Simulation summary

With r2SCAN, we obtain for F trapped at a vacancy of Ti in Ti2AlC (space group P63/mmc) (F next to 3 Ti, one Al atom moved from its own site to a site of Ti) (remark: not checked against measurements; the lone vacancy reconstructs, with one Al atom moved from its own site to a site of Ti) a binding energy of interstitial fluorine to the vacancy excluding ZPE (positive for attraction) of 1.91 eV and an interstitial F–vacancy binding energy including zero-point energy (positive = attractive) of 1.89 eV.

Calculations on an O vacancy near the interface of SiO2 on the polar faces of Al0.25Ga0.75N (Al0.25Ga0.75N(000-1)/a-SiO2, N face, interface 2, 5.8 Å into a-SiO2, site coordinated by 2 Si) with HSE06 (remark: one site in one model; shallow levels aren't counted; a nearby site is lower; a lower state of another sort isn't counted) yield a stable charge state at the VBM of Al0.25Ga0.75N of 2 e and a most stable defect charge when the Fermi energy is at the bottom of the Al0.25Ga0.75N conduction band of 0.00 e.

With r²SCAN+rVV10, we obtain for the reaction SiH3* → SiH2* + H* (further dissociation; following SiH3(NiPr2) → SiH3* + NiPr2*; the grafted Si is bonded to one N of the surface) on bare β-Si3N4(0001) (computational cell spanning 1.50 nm^2) an equilibrium length of the product's newly created Si-N bond of 2.00 Å.

Calculations on V_O + 2 H near the m-HfO2(001)/a-SiO2 interface (defect depth 2.5 Å from interface 1, host m-HfO2) with TASK (remark: one site in one model; the same calculation in HSE06 missed its lab check) yield a (+2/0) charge transition level above the VBM of monoclinic HfO2 of 3.16 eV and a (0/-2) charge transition level above the VBM of monoclinic HfO2 of 4.94 eV.

Calculations on substitutional Ge on the Al site at the Sb-core 90° Shockley partial in cubic Al1 Sb1 (space group F-43m) (Burgers vector 1/6⟨112⟩, line along ⟨110⟩, glide plane (111), core structure: glide set, with the double-period reconstruction, one defect per 17.5 Å of line) with r2SCAN (remark: not checked against measurements) yield a (+1/0) transition level above the bulk valence band maximum for the defect in bulk material of 0.94 eV and a (0/-1) transition level above the bulk valence band maximum for the defect in bulk material of 1.29 eV.

Calculations on Si0.5Ge0.5(100)-(2×1), with one H on each dimer atom, after adsorbing 2.4 HCl per nm² (in-plane supercell area: 1.23 nm2) with HSE06//r²SCAN+rVV10 (remark: a rebuilt layer, which a real surface needn't reach; one random arrangement of the alloy; r2SCAN+rVV10 missed its lab check on level shifts) yield a vacuum-referenced VBM of the slab's upper half of -5.63 eV and a local LUMO energy in the slab's upper half (vacuum level as zero) of -3.62 eV.

With DD-PBE0 on HSE06 geometries, we obtain for Ag on Mg's site in MgO (space group Fm-3m) (charge +1, spin 1, about Oh symmetry, nucleus: Mg with 6 O at 2.08 to 2.13 Å, 3.01 Å from the atom with the most spin, mean of 12 alike) (remark: the isotropic part lacks core polarization) a ²⁵Mg isotropic hyperfine coupling constant of 0.53 MHz and an anisotropic ²⁵Mg hyperfine coupling constant b (A∥ = a + 2b) of -0.09 MHz.

With LAK on r²SCAN geometries, we obtain for an O atom (bonded to 3 Ga; 3.09 Å from the defect) at an O vacancy holding two H (charge 0; as two H on metals; the missing O was bonded to 3 Ga; nearest metals Ga at 1.7 Å, Ga at 2.1 Å, Ga at 2.9 Å, Ga at 3.2 Å and Ga at 3.5 Å) in amorphous Ga2O3 (remark: such values missed their lab check; a learned potential made the glass) a C_Q (e²qQ/h) of ¹⁷O of 3.94 MHz.

Calculations on Zn substituting for Ta in amorphous Ru37Ta37N26 (mean value over the sites sampled) with r2SCAN (remark: a learned potential made the glass) yield a q_Bader(Zn) of 0.40 e, a Bader atomic volume of Zn of 12.2 Å3, a magnetic moment of the zinc atom, m(Zn) of 0 μB and a nearest-neighbor distance of Zn of 2.17 Å.

Calculations on the etch step (*O)SiF3 + HF(g) + NH3(g) → *OH + NH3(g) + SiF4(g) (HF breaking the last Si-O back bond, with NH3 as the proton's relay; once the site has reacted with 2 HF) on α-cristobalite SiO2(101) with 4.9 F per nm² (1.63 nm² cell) with transition-state theory on HSE06-D3(BJ)//r²SCAN+rVV10 with a CCSD(T) cluster correction (remark: r2SCAN+rVV10 missed its lab check on barriers; a barrierless path may exist; a higher saddle may lie on the way; the products lie above the transition state; the saddle covers only a later part of the step) yield a log10 of the barrier-crossing rate constant in s⁻¹ from the path's initial state at 25 °C of 5.4, a log10 of the barrier-crossing rate constant in s⁻¹ from the path's initial state at 250 °C of 8.7 and a log10 of the barrier-crossing rate constant in s⁻¹ from the path's initial state at 600 °C of 10.4.

Calculations on Al(iPr-amd)(CH3)2 adsorbed on Al-terminated Ni2Al3(10-11) (iPr-amd: N,N'-diisopropylacetamidinate) with rev-vdW-DF2 (remark: this method missed its lab check; some starts fell apart, so it may be short-lived) yield a surface binding energy of the adsorbate, Eb (negative if bound) of -1.73 eV and a ΔE_form (ref. Al(s), CH4(g), NH3(g), H2(g)) of 4.95 eV.

With PBEsol, we obtain for hydrogen in an interstitial position paired with a rhenium atom occupying a tungsten lattice site in 2H-WSe2 (space group P63/mmc) (2H polytype, at the measured lattice, charge +1, C2v symmetry, local vibrational mode: the highest of 3) a harmonic vibrational frequency (72-site supercell, single k-point) of 1349 cm⁻¹.

With G0W0@ωB97X-D3(BJ)//ωB97X-D3(BJ), we obtain for gaseous ZnCl2(NCMe) (name: (acetonitrile)dichlorozinc) an ionization energy of occupied level 1, counted from the highest, degenerate levels grouped of 10.6 eV.

With PBEsol on r²SCAN geometries, we obtain for Ir impurity in tetragonal Mo1 Si2 (space group I4/mmm) (rich limits from the elemental reference phases or the onset of spontaneous vacancy formation, neglecting secondary compound phases) (remark: not checked against measurements; may not be converged with the cell's size; this route is in doubt) an equilibrium interstitial diffusion activation energy Q in the Mo-rich limit, measured from its lowest-energy site of 6.47 eV and an equilibrium interstitial diffusion activation energy Q in the Si-rich limit, measured from its lowest-energy site of 8.28 eV.

Calculations on molybdenum in an interstitial position in wurtzite GaN (space group P63mc) (charge +1, spin 1/2, about C3v symmetry, nucleus: Ga with 4 N at 1.82 to 2.20 Å and 1 Mo at 2.30 Å, 2.3 Å from the atom with the most spin, mean of 3 alike) with DD-PBE0 on HSE06 geometries yield a ⁶⁹Ga nuclear quadrupole coupling eQV_zz/h of -80.9 MHz and a Voronoi spin population of the atom of 0.004 electrons.

With HSE06, we obtain for Fe on Sn's site in rutile SnO2 (space group P42/mnm) (in its lowest form at each charge) (remark: the supercell may bias an open shell's anisotropy; not checked against measurements) a lowest eigenvalue of the elastic dipole tensor in charge state +1, with the Fermi level at the VBM (positive for lattice expansion) of -15.8 eV, an elastic dipole tensor, middle principal component, q = +1, EF at VBM, positive if the defect expands the lattice of -14.4 eV and a largest eigenvalue of the defect force-dipole tensor at charge +1, with the Fermi level at the valence band edge (positive when the defect expands the lattice) of -9.0 eV.

Calculations on C substituting for Si near the interface between HfO2 and Si(001) (3.2 Å inside the Si from interface 1, where its top (001) surface meets HfO2) with HSE06 (remark: one site in one model; shallow levels aren't counted) yield a charge state of lowest formation energy over the whole Si band gap of 0.00 e.

Calculations on interstitial Fe in diamond-cubic Ge (space group Fd-3m) (at the measured lattice, charge +1, spin 3/2, about C3v symmetry, nucleus: Ge with 4 Ge at 2.44 to 2.45 Å, 4.73 Å from the atom with the most spin, mean of 3 alike) with PBEsol on HSE06 geometries yield a Voronoi spin population of the atom of 0.006 electrons.

With r2SCAN, we obtain for interstitial zinc near the interface between amorphous Al2O3 and the underlying amorphous InGa3Zn2O8 (4.8 Å into the amorphous Al2O3 from interface 2, bonded to 4 O at charge +2) (remark: one site in one model; shallow levels aren't counted) an equilibrium charge state over the entire bandgap of amorphous InGa3Zn2O8 of 2 e.

With HISS + transition-state theory with r²SCAN prefactors, we obtain for an O vacancy holding one H in amorphous In-Ga-Zn oxide (In:Ga:Zn = 2:1:1) (mean over sites) (remark: a learned potential made the glass; not checked against measurements) a log10(k/s⁻¹) of the lowest-barrier metal-to-metal H hop at 100 °C, q = +1 of -11.0, a log10(k/s⁻¹) of the lowest-barrier metal-to-metal H hop at 250 °C, q = +1 of -4.0 and a log10(k/s⁻¹) of the lowest-barrier metal-to-metal H hop at 400 °C, q = +1 of -0.2.

With B2GP-PLYP-D3(BJ)//ωB97X-D3(BJ), we obtain for the gas-phase dissociation WCl5(NEt2) → WCl5 + NEt2 (remark: not checked against measurements) a BDE(0 K) of 2.58 eV.

Calculations on a gold atom occupying a gallium lattice site in zinc-blende GaP (ground-state configuration in each charge state) with r2SCAN (remark: not checked against measurements) yield a lowest eigenvalue of the elastic dipole tensor in charge state -1, with the Fermi level at the VBM (positive for lattice expansion) of -2.5 eV, an elastic dipole tensor, middle principal component, q = -1, EF at VBM, positive if the defect expands the lattice of 3.2 eV and a largest eigenvalue of the defect force-dipole tensor at charge -1, with the Fermi level at the valence band edge (positive when the defect expands the lattice) of 3.2 eV.

Calculations on the band of the O-H stretch of OH bonded to two Hf (3 modes per cell) at the reacting site before the step O-H* + O-Hf(OH)3* → (O)2Hf(OH)2* + H2O (earlier: HfCl4 binds at O-H and loses Cl as HCl, then H2O replaces the grafted group's Cl with OH, releasing HCl (three times)) on hydroxylated m-HfO2(-111) with 2.3 terminal and 2.3 bridging OH groups per nm² (slab model with a cell area of 1.3 nm²) with PBEsol (remark: such values missed their lab check in r2SCAN+rVV10) yield an intensity-weighted band center in the harmonic approximation of 3586 cm⁻¹.

With r²SCAN+rVV10, we obtain for a wurtzite Al0.67Sc0.33N(0001) capacitor with Co(0001) electrodes under short-circuit boundary conditions (8 cation planes thick, ordered alloy with zigzag chains of the rarer cation, hcp Co strained to fit the film, abrupt single-domain model, at the interface that the polarization points away from) (remark: not checked against measurements; an electrode reconstructed) an interfacial separation (outermost film cations to first electrode plane) of 2.43 Å, a buckling of the interfacial electrode plane of 0.31 Å, a QTAIM charge per unit area on the closer half of the electrode of 2.63 e/nm², a mean magnetic moment in the electrode's first plane of 1.86 μB, an average Bader charge of the film's outermost N atoms of -1.98 e and a Δz_max of the film's N beyond its outermost cations of 0.84 Å.